| crystal | space group | theory | average bond length from Cr to its 6 closest atoms [Å] | average bond length from Nb to its 6 closest atoms [Å] |
|---|---|---|---|---|
| W2Mo4NbCrC8 | Cm | r2SCAN | 2.168 | 2.221 |